Simulation summary

formula, symmetry, method, formation enthalpy [eV per atom]
Cr2BeSi3, P3112, r2SCAN meta-GGA, -0.17
LuAlMoO6, Pna21, r2SCAN+U, -2.94